DFT results

Compound  Symmetry  Case  Method  Remark  Result
β-silicon nitride  -  Se_N, N sublattice position coordinated by 3 Si atoms, mean separation 1.73 Å, total spin magnetization 1 μB (charge state +2), 0 μB (charge state +1), metastable state of the +1 defect  DFT-HSE06  such values missed their lab check  emission linewidth at 0 K for electron capture by the +2 charge state 0.61 eV
Ru(PF₃)₃(ads) on Ru(0001)  -  -  r2SCAN+rVV10//rev-vdW-DF2  the same calculation in rev-vdW-DF2 missed its lab check; some starts fell apart, so it may be short-lived  formation energy referenced to solid Ru and gas-phase HF, PH₃ and H₂ -8.64 eV
CH₂OH* fragmentation step giving CH₂* + OH* on an Cu(111) slab  -  -  optB88-vdW//rev-vdW-DF2  not checked against measurements  ΔE_rxn (species adsorbed separately) -0.13 eV
the gas-phase abstraction ReF6 + H → ReF5 + HF  -  -  transition-state theory with Eckart tunneling on CCSD(T)//ωB97X-D3(BJ)  not checked against measurements; strong spin-orbit coupling is left out; its basis overbinds saddles with such heavy atoms, so the barrier is probably too low  log₁₀ of the rate coefficient in cm³ molecule⁻¹ s⁻¹ at 100 °C in the high-pressure limit -15.0; log₁₀ of the rate coefficient in cm³ molecule⁻¹ s⁻¹ at 200 °C in the high-pressure limit -14.0; log₁₀ of the rate coefficient in cm³ molecule⁻¹ s⁻¹ at 300 °C in the high-pressure limit -13.3; log₁₀ of the rate coefficient in cm³ molecule⁻¹ s⁻¹ at 400 °C in the high-pressure limit -12.8
aqueous [Ni(OH)₂(H₂O)₄]⁺/[Ni(OH)₂(H₂O)₄] redox couple  -  -  PBE0-D3(BJ)/SMD//B3LYP-D4 with 12 explicit outer waters  the method's mean absolute error on like measurements is 0.19 V  standard electrode potential relative to the standard hydrogen electrode (SHE) 1.89 V
bcc tungsten  -  boron hopping between interstitial positions, path: the lowest for long-range travel  DFT-r2SCAN  -  barrier height for migration 1.73 eV
Ti-doped t-Hf₀.₅Zr₀.₅O₂ (P42/nmc, 6.25% Ti on cation sites)  -  Hf₁₅Zr₁₅Ti₂O₆₄ SQS supercell, one configuration, matched to the polar phase's (111) plane at -3% biaxial strain, own lowest-energy orientation  r2SCAN+rVV10  the tetragonal cell is distorted, and is tetragonal only on average  average volume per cation 33.83 Å^3; σ_∥ (mean in-plane stress, tensile positive) 0.5 GPa
Re-for-Se substitution in a freestanding 2H-phase WSe₂ monolayer  -  -  r2SCAN+rVV10  -  stable charge state at midgap Fermi level 0.00 e
amorphous 4:2:3 indium-gallium-zinc oxide  -  Ga atom (bonded to 4 O; 2.49 Å from the defect) at interstitial H (charge -1; as H on metal; nearest metals Zn at 1.6 Å, Zn at 2.0 Å, Ga at 2.5 Å, In at 3.2 Å and In at 3.2 Å)  DFT-r2SCAN  not checked against measurements; a learned potential made the glass; usually not the lowest form at this charge; without the cell's charged background, about 0.2 eV higher per unit of positive charge; with the core hole its sign may differ  Ga 1s binding energy shift without final-state effects, relative to the Ga average in the defect-free film -0.10 eV; initial-state contribution to the Ga 1s binding energy shift, referenced to the same atom with no defect present -0.24 eV
monoclinic Hf₀.₅Zr₀.₅O₂ (P21/c) alloyed with Al and Ta at 6.25% and 6.25% of the metal sites, respectively  -  Hf₁₄Zr₁₄Al₂Ta₂O₆₄ SQS supercell, one configuration, matched to the polar phase's (001) plane at +2% biaxial strain, own lowest-energy orientation  DFT-PBEsol  not checked against measurements  calculated bandgap energy (counting any defect levels) 3.57 eV
BeO (beryllium oxide)  No. 186  I_2 stacking fault on (0001), 3% out-of-plane compression, with work against the resulting constant stress counted in the energy  LDA on r2SCAN geometries  not checked against measurements  fault energy per unit area 87.5 mJ/m²
fluorine-passivated α-Al₂O₃(0001) with 15.3 fluorine atoms per nm²  -  ligand transfer F* + HCOOH → HCOO* + HF, which hands HCOO to a top Al atom (originally bonded to 3 O and 3 F), in-plane supercell area: 1.37 nm2  r2SCAN+rVV10  not checked against measurements; the ligand ends on another atom  reaction energy at infinite separation of both reactants and products 0.69 eV
a-SiOC (9 at.% C, H-free, Si₄₂C₁₀O₆₄ supercell)  -  reaction Si-C + H2 → Si-H + H-C of one molecule with one Si-C bond, scission of one typical 1.89 Å bond, first shell of attacked Si: 3 O + 1 C, of departing C: 4 Si, Si–C–Si angles involving this bond 107°, 114° and 117°  r2SCAN+rVV10  not checked against measurements; the glass is a bond-switching model  energy of the pre-reaction complex relative to the gas-phase molecule and the bare glass -0.13 eV
LaIr₅  No. 191  r2SCAN-relaxed structure  r2SCAN + Boltzmann transport with a constant mean free path  this method missed its lab check  effective carrier density derived from the magnitude of the averaged Hall coefficient at 295 K 4.02 ×10²² cm⁻³; Hall mobility at 295 K normalized to a 1 nm mean free path 2.03 cm²/Vs
gaseous CH3CH2CCH  -  -  PBE0-D3(BJ)  -  permanent electric dipole moment 0.86 D; HOMO energy -7.67 eV; calculated HOMO-LUMO gap 7.51 eV; zero-point vibrational energy 222.8 kJ mol⁻¹; standard-state entropy at 298 K 289 J/(mol K)
zinc blende ZnO with uncompensated vacancies on 6.25% of the O sites  -  Zn₄₈O₄₅ periodic cell, no epitaxial constraint, relaxed lattice  HSE06 on r2SCAN+rVV10 geometries  this method missed its lab check  calculated bandgap energy (counting any defect levels) 2.52 eV
aqueous [Cr(HO2)(OH)(H2O)4]⁺  -  octahedral, quartet, ligand bound by 1 O, protonated at O; ligand, in any protonation state: peroxide  B3LYP-D4/C-PCM with no outer waters  -  r(O–H) for the most positive H 0.973 angstrom; ZPVE 344.1 kJ mol⁻¹; coordination number of Cr 6
TaCpN(CO) adsorbed on N-terminated ε-TaN(10-11)  -  -  rev-vdW-DF2  -  total net Bader charge summed over the adsorbate atoms -1.18 e; ΔΦ upon adsorption (1 adsorbate per 1.12 nm²) -0.29 eV; harmonic ν_max of the adsorbate 3164 cm-1
P63mc phase of ZnO incorporating 1.2×10²¹ Ge atoms per cm³ in place of 2.78% of its Zn atoms  -  without spin-orbit coupling, periodic arrangement of neutral dopant atoms, undoped bulk r2SCAN cell dimensions  LAK on r2SCAN geometries  not checked against measurements; the Fermi level is uncertain  Fermi level relative to the conduction band minimum 1.641 eV
adsorbed Cl atom on the bare (111) surface of nickel  -  surface coverage 1.20 /nm²  RPBE  the same calculation in r2SCAN+rVV10 missed its lab check  adsorption energy, negative when adsorption is favourable -3.14 eV; adsorption energy with respect to 1/2 Cl₂(g) -1.84 eV
slab of Si(110) whose top-layer atoms are each capped with one H  -  etch step (*Si)(*SiH)2SiH + HF(g) + HF(g) → (*Si)(*SiH)2SiF + HF(g) + H2(g) (HF replacing H, with a second HF as the proton's relay), lateral cell size: 1.25 nm²  r2SCAN+rVV10  not checked against measurements  coadsorption energy E_coads of both reactant molecules (negative = bound) -0.55 eV; energy of reaction for infinitely separated reactants and products -1.01 eV; reaction energy before product desorption (relative to isolated reactants) -1.35 eV; ΔE for desorbing both volatile reaction products 0.34 eV
parallel bilayer of GaS on H-MoTe2 midway between AbA BccB and AbA CaaC stacking  -  sites labeled bottom to top, uppercase for anions and lowercase for cations, strained to the same lattice parameter  DFT (LDA)  not checked against measurements  energy relative to AbA BccB stacking 24.99 meV per unit cell; spacing of the atomic planes bounding the van der Waals gap 3.346 angstrom; potential step ΔV (upper minus lower vacuum) 4.1 mV
hafnon (hafnium silicate)  -  V_Si-V_O, charge -1, spin 1/2, about C1 symmetry, nucleus: Si with 4 O at 1.62 to 1.63 Å, 5.46 Å from the atom with the most spin  DFT-HSE06  this charge is never the stable one  integrated spin magnetization in the atom's Voronoi volume 0.000 electrons
free pair of neutral beryllium and gold atoms  -  collision: head-on, energy: CM frame, electronic state: lowest found  scalar-relativistic MP2  not checked against measurements  r_min at 1 eV 1.522 angstrom; r_min at 3 eV 1.438 angstrom; r_min at 10 eV 1.270 angstrom; r_min at 30 eV 1.062 angstrom; r_min at 100 eV 0.819 angstrom; r_min at 300 eV 0.598 angstrom